{"formula": "orthorhombic GaScInN₃", "sg": "Imm2", "xc": "DFT-PBEsol", "computed bandgap energy [eV]": 1.23}
{"formula": "Cs2PbSnCl6", "sg": "P4/mmm", "xc": "DFT-PBE", "lowest optical phonon frequency at Γ (imaginary shown as negative) [cm⁻¹]": -73.99}
{"formula": "tetragonal PbNiSn", "sg": "I4₁/acd", "xc": "DFT-PBE", "a-axis length [angstrom]": 6.498, "lattice constant c [angstrom]": 24.66}
{"formula": "monoclinic FeTi₂As₂O₁₀", "sg": "P2₁/c", "xc": "PBE+U", "largest atomic spin magnetic moment [Bohr magnetons]": 3.750}